Simulation summary

crystal & system & method & remark & ¹⁷O QCC (C_Q) [MHz] \\
\hline
amorphous phase of InGaZnO4 (270 K/ps quench) & O atom (bonded to 1 In and 2 Zn at 1.88 to 2.04 Å), quenched structure 2, no defects & r2SCAN with semicore states & such values missed their lab check; a learned potential made the glass & 5.22 \\